Relaxed structures from a DFT study of Cd on B's site at the B core of the 90° Shockley partial in BAs (F-43m)

They can include metastable forms and reference structures, such as a clean host or a free molecule. Learned potentials proposed many of the starting structures, and made any amorphous part.

The defect in the dipole's cell (As288B287Cd, charge -1), relaxed in r2SCAN:
576
Lattice="16.5858 -16.6472 0.0114 18.557 16.6472 -0.0169 0 0 13.5337" pbc="T T T"
As 17.327 -14.205 0.024
B 19.241 -13.495 0.026
As 13.282 -11.451 0.019
As 19.154 -11.424 0.018
B 15.234 -10.741 0.02
B 21.072 -10.709 0.014
As 9.28 -8.688 0.016
As 15.202 -8.658 0.016
As 21.041 -8.653 0.011
B 17.16 -7.966 0.016
As 17.18 -5.889 0.016
As 22.982 -5.92 0.006
B 24.921 -5.269 0.017
B 7.243 -5.196 0.012
B 13.259 -5.173 0.009
B 19.144 -5.201 0.014
As 24.953 -3.228 0.018
As 30.626 -3.198 0.005
As 7.172 -3.113 0.019
As 13.337 -3.084 0.01
As 19.229 -3.126 0.016
B 3.207 -2.435 0.026
B 9.131 -2.406 0
B 15.352 -2.411 0.013
B 21.201 -2.445 0.009
As 32.307 -0.374 0.016
As 15.565 -0.336 0.023
B 30.336 0.289 0.022
B 0.983 0.356 0.03
B 17.558 0.352 0.014
As 17.797 2.424 0.016
As 29.98 2.362 0.021
As 6.521 2.49 0.023
As 12.084 2.575 0.048
B 25.82 3.012 0.004
B 19.787 3.114 0.015
B 31.926 3.118 0.013
B 14.017 3.19 0.026
As 25.845 5.125 0.001
As 14.088 5.242 0.016
As 19.89 5.189 0.011
B 27.838 5.835 0.003
B 16.028 5.913 0.012
B 21.873 5.868 0.012
B 10.261 5.969 0
As 10.254 7.998 0.002
As 16.055 7.974 0.009
As 21.902 7.952 0.008
B 12.2 8.644 0.006
B 23.87 8.641 0.009
B 17.995 8.665 0.006
As 12.185 10.675 0.011
As 17.972 10.735 0.004
As 23.848 10.734 0.005
B 14.099 11.394 -0.002
B 19.91 11.431 0.003
As 19.829 13.506 0.003
B 15.93 14.187 0
B 26.879 -2.601 0.052
As 8.639 -0.4 0.076
As 2.979 -0.343 0.067
B 6.712 0.384 0.134
As 27.089 -0.59 0.197
B 11.584 0.591 0.327
B 9.972 0.589 1.147
As 10.319 -3.055 1.633
As 9.337 2.565 1.58
As 14.408 -14.218 1.713
B 16.333 -13.5 1.715
As 16.237 -11.428 1.71
As 22.042 -11.388 1.7
B 12.254 -10.79 1.709
B 18.173 -10.728 1.709
As 12.236 -8.679 1.701
As 18.139 -8.656 1.706
As 23.927 -8.626 1.695
B 8.288 -7.976 1.71
B 14.21 -7.97 1.708
B 20.081 -7.959 1.704
B 25.871 -7.984 1.705
As 25.869 -5.957 1.709
As 8.288 -5.854 1.7
As 14.23 -5.875 1.707
As 20.101 -5.893 1.705
B 27.808 -5.333 1.719
B 10.287 -5.156 1.67
B 16.213 -5.193 1.708
B 22.049 -5.209 1.701
As 27.807 -3.324 1.73
As 4.225 -3.114 1.724
As 16.299 -3.112 1.711
As 22.124 -3.141 1.706
B 29.689 -2.561 1.711
B 24.079 -2.48 1.709
B 6.172 -2.373 1.736
B 12.39 -2.357 1.691
B 18.29 -2.425 1.708
As 29.421 -0.532 1.719
As 18.493 -0.352 1.703
As 24.259 -0.404 1.715
B 20.502 0.336 1.696
B 33.241 0.346 1.693
B 14.7 0.369 1.73
As 26.736 2.302 1.724
As 14.914 2.447 1.713
As 20.751 2.406 1.7
As 3.638 2.46 1.711
B 28.869 2.965 1.704
B 16.873 3.13 1.71
B 22.786 3.067 1.703
B 5.52 3.201 1.691
B 11.192 3.324 1.707
As 28.828 5.104 1.697
As 16.971 5.202 1.703
As 22.859 5.157 1.699
As 11.213 5.327 1.707
B 24.86 5.823 1.708
B 13.151 5.948 1.704
B 18.931 5.892 1.702
B 7.358 5.999 1.67
As 24.875 7.942 1.699
As 13.163 7.983 1.704
As 18.965 7.967 1.699
B 15.093 8.667 1.699
B 20.922 8.658 1.698
As 15.07 10.721 1.696
As 20.902 10.74 1.697
B 16.991 11.424 1.695
B 22.855 11.447 1.697
As 16.912 13.492 1.691
B 18.824 14.201 1.692
As 18.616 16.293 1.695
As 12.736 -0.278 1.773
B 26.199 0.277 1.767
B 3.917 0.378 1.783
As 5.95 -0.271 1.885
As 9.903 -0.229 3.111
B 9.418 -2.299 3.307
B 8.348 3.297 3.277
As 8.332 5.318 3.331
As 17.329 -14.201 3.408
B 19.239 -13.483 3.408
As 13.286 -11.453 3.399
As 19.151 -11.417 3.402
B 15.237 -10.741 3.4
B 21.072 -10.71 3.396
As 9.28 -8.697 3.398
As 15.205 -8.66 3.397
As 21.043 -8.65 3.396
B 11.251 -7.971 3.393
B 17.162 -7.965 3.397
B 22.972 -7.952 3.389
As 11.263 -5.858 3.379
As 17.185 -5.889 3.397
As 22.984 -5.907 3.397
B 24.925 -5.257 3.396
B 13.254 -5.167 3.402
B 19.146 -5.197 3.396
B 7.305 -5.115 3.397
As 24.959 -3.215 3.408
As 30.639 -3.202 3.407
As 13.318 -3.069 3.41
As 19.236 -3.124 3.397
As 7.293 -2.972 3.392
B 26.89 -2.594 3.416
B 3.18 -2.435 3.403
B 15.347 -2.408 3.408
B 21.202 -2.437 3.399
As 27.119 -0.586 3.358
As 21.405 -0.365 3.402
As 32.34 -0.369 3.382
As 2.938 -0.342 3.421
As 15.571 -0.334 3.438
B 23.383 0.281 3.434
B 30.38 0.296 3.359
B 0.976 0.357 3.402
B 17.57 0.352 3.412
As 23.728 2.347 3.42
As 17.809 2.426 3.397
As 29.988 2.363 3.381
As 12.047 2.494 3.387
As 6.469 2.567 3.396
B 25.815 2.987 3.442
B 19.797 3.115 3.391
B 31.932 3.118 3.381
B 13.992 3.152 3.4
As 25.845 5.108 3.418
As 14.072 5.217 3.394
As 19.898 5.193 3.39
B 27.838 5.825 3.393
B 16.019 5.897 3.393
B 21.882 5.874 3.389
B 10.253 5.986 3.386
As 10.252 8.009 3.392
As 16.048 7.961 3.389
As 21.913 7.966 3.386
B 12.197 8.649 3.398
B 17.99 8.657 3.39
B 23.889 8.665 3.387
As 12.188 10.68 3.404
As 17.967 10.728 3.386
As 23.883 10.778 3.383
B 14.104 11.391 3.396
B 19.902 11.426 3.386
As 19.816 13.5 3.384
B 15.941 14.187 3.384
B 11.837 0.407 3.47
B 6.911 0.567 3.67
B 8.554 0.555 4.391
As 9.192 2.526 4.944
As 10.3 -3.018 5.047
B 7.37 5.966 5.044
As 14.399 -14.22 5.098
B 16.327 -13.502 5.099
As 16.233 -11.429 5.095
As 22.038 -11.381 5.094
B 12.28 -10.764 5.09
B 18.168 -10.728 5.094
As 12.254 -8.672 5.081
As 18.134 -8.658 5.091
As 23.937 -8.638 5.074
B 8.287 -7.98 5.088
B 14.22 -7.966 5.088
B 20.074 -7.962 5.088
B 25.873 -7.969 5.089
As 8.288 -5.856 5.083
As 14.241 -5.878 5.086
As 20.092 -5.899 5.089
As 25.873 -5.935 5.093
B 27.811 -5.29 5.105
B 16.22 -5.194 5.089
B 22.034 -5.215 5.088
B 10.277 -5.141 5.07
As 27.804 -3.257 5.114
As 22.11 -3.161 5.092
As 4.212 -3.126 5.082
As 16.311 -3.117 5.09
B 24.043 -2.495 5.095
B 29.676 -2.5 5.09
B 6.147 -2.371 5.075
B 18.295 -2.425 5.088
B 12.353 -2.349 5.124
As 24.354 -0.474 5.104
As 18.498 -0.35 5.092
As 29.551 -0.399 5.074
As 5.784 -0.282 5.147
B 20.469 0.342 5.082
B 33.252 0.344 5.078
B 3.829 0.375 5.114
B 14.618 0.373 5.144
As 26.979 2.305 5.111
As 14.906 2.445 5.094
As 20.734 2.413 5.087
As 3.632 2.466 5.088
B 16.873 3.126 5.087
B 22.752 3.09 5.086
B 28.949 3.063 5.086
B 5.517 3.221 5.089
B 11.135 3.191 5.064
As 11.179 5.249 5.067
As 16.97 5.2 5.084
As 22.848 5.17 5.084
As 28.877 5.152 5.08
B 24.846 5.842 5.088
B 13.126 5.909 5.083
B 18.932 5.888 5.082
As 13.148 7.958 5.085
As 18.964 7.963 5.08
As 24.871 7.951 5.08
B 15.086 8.644 5.081
B 20.922 8.653 5.079
As 15.07 10.698 5.079
As 20.899 10.734 5.075
B 16.99 11.417 5.079
B 22.85 11.438 5.073
As 16.916 13.488 5.076
B 18.827 14.199 5.078
As 18.626 16.294 5.078
As 12.569 -0.259 5.23
B 27.545 0.269 5.161
As 8.652 -0.281 6.352
As 11.275 -5.877 6.748
B 9.125 -2.349 6.655
B 23.344 0.283 6.724
B 8.35 3.257 6.676
As 8.325 5.29 6.729
As 17.327 -14.204 6.794
B 19.239 -13.489 6.79
As 13.286 -11.45 6.786
As 19.151 -11.419 6.785
B 15.237 -10.74 6.789
B 21.067 -10.699 6.779
As 9.279 -8.697 6.78
As 15.203 -8.658 6.785
As 21.04 -8.645 6.779
B 11.255 -7.983 6.767
B 17.16 -7.965 6.785
B 22.975 -7.959 6.768
As 17.179 -5.889 6.785
As 22.985 -5.912 6.775
B 24.928 -5.258 6.788
B 7.25 -5.186 6.771
B 13.264 -5.183 6.778
B 19.14 -5.2 6.782
As 24.954 -3.214 6.787
As 30.639 -3.217 6.767
As 7.177 -3.096 6.757
As 13.351 -3.094 6.778
As 19.224 -3.126 6.784
B 26.892 -2.594 6.828
B 3.197 -2.436 6.785
B 15.364 -2.415 6.781
B 21.186 -2.438 6.776
As 21.37 -0.364 6.773
As 32.358 -0.374 6.77
As 2.944 -0.344 6.807
As 15.594 -0.339 6.793
B 30.419 0.299 6.759
B 0.973 0.355 6.8
B 6.725 0.407 6.812
B 17.569 0.352 6.78
As 23.716 2.347 6.757
As 17.801 2.425 6.781
As 29.995 2.365 6.784
As 6.491 2.495 6.766
As 12.093 2.573 6.78
B 25.811 2.977 6.767
B 19.787 3.116 6.778
B 31.936 3.122 6.781
B 14.024 3.192 6.774
As 25.842 5.104 6.764
As 14.087 5.239 6.776
As 19.892 5.191 6.776
B 27.835 5.825 6.765
B 16.028 5.91 6.775
B 21.874 5.87 6.776
B 10.251 5.956 6.756
As 10.251 7.989 6.76
As 16.054 7.969 6.774
As 21.903 7.954 6.773
B 12.191 8.646 6.776
B 23.872 8.643 6.772
B 17.994 8.661 6.772
As 12.181 10.686 6.783
As 17.971 10.73 6.77
As 23.851 10.738 6.766
B 14.104 11.381 6.764
B 19.907 11.427 6.769
As 19.824 13.501 6.769
B 15.94 14.181 6.768
As 27.112 -0.594 7.022
B 11.68 0.58 6.977
B 10.026 0.554 7.565
As 10.308 -3.052 8.341
As 29.431 -0.541 8.325
As 9.354 2.524 8.293
B 10.279 -5.167 8.411
B 12.394 -2.351 8.447
As 24.177 -0.404 8.44
B 5.522 3.203 8.444
B 11.197 3.307 8.446
B 7.366 5.967 8.421
As 14.406 -14.219 8.484
B 16.332 -13.503 8.485
As 16.236 -11.431 8.479
As 22.04 -11.391 8.46
B 12.252 -10.792 8.476
B 18.171 -10.731 8.478
As 12.234 -8.681 8.469
As 18.136 -8.66 8.475
As 23.933 -8.646 8.453
B 8.286 -7.981 8.472
B 14.208 -7.973 8.477
B 20.078 -7.963 8.473
B 25.875 -7.999 8.464
As 25.871 -5.971 8.469
As 8.284 -5.857 8.457
As 14.227 -5.878 8.478
As 20.094 -5.898 8.473
B 27.801 -5.314 8.502
B 16.209 -5.195 8.478
B 22.041 -5.217 8.468
As 27.791 -3.286 8.524
As 4.216 -3.128 8.479
As 16.293 -3.114 8.483
As 22.105 -3.15 8.467
B 29.69 -2.565 8.458
B 24.054 -2.49 8.475
B 6.165 -2.397 8.474
B 18.279 -2.426 8.477
As 5.888 -0.317 8.512
As 12.754 -0.264 8.504
As 18.461 -0.35 8.485
B 20.439 0.339 8.464
B 33.233 0.343 8.47
B 3.876 0.369 8.493
B 14.717 0.38 8.493
As 26.725 2.292 8.506
As 20.732 2.408 8.47
As 3.636 2.455 8.471
As 14.915 2.453 8.472
B 28.867 2.967 8.466
B 16.873 3.132 8.473
B 22.769 3.074 8.465
As 28.823 5.105 8.46
As 16.971 5.203 8.468
As 22.852 5.16 8.467
As 11.208 5.315 8.459
B 24.857 5.817 8.47
B 13.148 5.941 8.465
B 18.931 5.892 8.467
As 24.874 7.939 8.462
As 13.159 7.978 8.467
As 18.964 7.966 8.465
B 15.091 8.662 8.466
B 20.921 8.656 8.463
As 15.069 10.717 8.465
As 20.899 10.736 8.462
B 16.991 11.42 8.463
B 22.851 11.438 8.459
As 16.913 13.487 8.46
B 18.825 14.198 8.462
As 18.613 16.289 8.471
B 26.152 0.266 8.596
As 9.948 -0.326 9.438
B 9.383 -2.344 10.032
B 22.969 -7.98 10.15
As 11.253 -5.843 10.142
As 7.278 -2.987 10.142
As 32.27 -0.382 10.125
B 23.298 0.291 10.134
B 30.245 0.297 10.1
As 29.963 2.371 10.144
As 6.468 2.533 10.142
As 12.041 2.516 10.145
B 31.921 3.111 10.148
B 8.402 3.237 10.061
As 8.331 5.283 10.09
B 10.258 5.965 10.148
As 23.878 10.772 10.146
B 15.93 14.183 10.148
As 17.329 -14.207 10.177
B 19.242 -13.494 10.176
As 13.278 -11.456 10.166
As 19.152 -11.427 10.169
B 15.233 -10.747 10.168
B 21.074 -10.726 10.165
As 9.276 -8.694 10.163
As 15.201 -8.664 10.166
As 21.039 -8.667 10.163
B 11.246 -7.963 10.157
B 17.158 -7.97 10.166
As 17.179 -5.894 10.166
As 22.97 -5.939 10.156
B 24.91 -5.314 10.155
B 13.246 -5.159 10.168
B 19.139 -5.203 10.164
B 7.299 -5.126 10.156
As 24.92 -3.294 10.155
As 30.626 -3.198 10.172
As 13.302 -3.059 10.179
As 19.22 -3.131 10.164
B 26.82 -2.598 10.225
B 3.189 -2.443 10.17
B 15.334 -2.404 10.178
B 21.182 -2.446 10.159
As 2.953 -0.351 10.182
As 21.341 -0.37 10.154
As 15.542 -0.328 10.219
B 0.978 0.353 10.172
B 11.768 0.43 10.175
B 17.545 0.355 10.193
B 6.536 0.509 10.22
As 17.796 2.427 10.17
As 23.707 2.353 10.181
B 25.808 2.995 10.214
B 19.786 3.117 10.163
B 13.992 3.155 10.16
As 25.838 5.114 10.185
As 14.074 5.223 10.158
As 19.893 5.195 10.159
B 27.835 5.827 10.158
B 16.021 5.899 10.159
B 21.878 5.876 10.157
As 10.249 7.995 10.153
As 16.049 7.964 10.157
As 21.91 7.965 10.154
B 12.196 8.642 10.162
B 17.991 8.658 10.157
B 23.887 8.661 10.152
As 12.183 10.675 10.171
As 17.967 10.729 10.155
B 14.097 11.393 10.161
B 19.903 11.424 10.153
As 19.819 13.498 10.153
As 26.508 -0.59 10.447
Cd 8.589 0.372 11.289
As 24.244 -0.56 11.719
As 12.249 -8.663 11.848
As 23.937 -8.652 11.837
B 22.029 -5.238 11.848
B 10.263 -5.124 11.835
As 22.082 -3.186 11.848
As 10.275 -2.991 11.83
B 24.023 -2.576 11.839
B 6.162 -2.399 11.849
As 29.459 -0.407 11.839
B 33.194 0.34 11.84
As 9.32 2.713 11.811
As 28.874 5.162 11.847
As 11.226 5.304 11.843
B 7.378 5.951 11.812
As 18.963 7.963 11.849
As 24.868 7.955 11.847
B 15.096 8.662 11.848
B 20.921 8.652 11.847
As 15.072 10.714 11.847
As 20.899 10.733 11.843
B 16.991 11.427 11.845
B 22.852 11.431 11.842
As 16.913 13.497 11.844
B 18.828 14.201 11.844
As 18.609 16.29 11.842
As 14.385 -14.224 11.864
B 16.32 -13.511 11.866
As 16.229 -11.436 11.862
As 22.048 -11.4 11.862
B 12.276 -10.758 11.857
B 18.167 -10.738 11.86
As 18.132 -8.666 11.858
B 8.285 -7.977 11.855
B 14.217 -7.962 11.855
B 20.073 -7.973 11.854
B 25.874 -7.986 11.855
As 25.868 -5.955 11.859
As 8.282 -5.853 11.85
As 14.234 -5.873 11.853
As 20.086 -5.911 11.854
B 27.805 -5.305 11.87
B 16.215 -5.193 11.856
As 27.784 -3.275 11.887
As 4.215 -3.135 11.855
As 16.302 -3.115 11.859
B 29.647 -2.499 11.853
B 18.29 -2.425 11.857
B 12.322 -2.337 11.889
As 18.489 -0.35 11.868
As 5.799 -0.321 11.938
B 20.466 0.344 11.854
B 3.829 0.376 11.886
B 14.552 0.382 11.914
As 26.973 2.338 11.891
As 14.885 2.448 11.867
As 20.729 2.414 11.856
As 3.639 2.458 11.859
B 16.86 3.126 11.858
B 22.748 3.09 11.854
B 28.945 3.074 11.857
B 5.539 3.191 11.867
B 11.22 3.28 11.852
As 16.965 5.201 11.854
As 22.846 5.173 11.851
B 24.844 5.849 11.856
B 13.157 5.944 11.851
B 18.929 5.888 11.852
As 13.166 7.976 11.85
As 12.447 -0.246 12.003
B 27.49 0.294 11.97
B 11.252 -7.969 13.536
B 22.973 -7.965 13.533
As 11.268 -5.86 13.521
As 21.428 -0.374 13.512
B 23.464 0.297 13.501
As 23.747 2.363 13.516
B 8.367 3.313 13.492
As 8.322 5.325 13.524
